DFT results

BaRhNbO6 (C2, No. 5) | DFT (r2SCAN) | elastic modulus c44: 49.0 GPa | elastic modulus c55: 44.9 GPa | elastic modulus c66: 22.2 GPa | elastic modulus c15: -16.2 GPa | elastic modulus c25: -3.0 GPa | elastic modulus c35: -25.2 GPa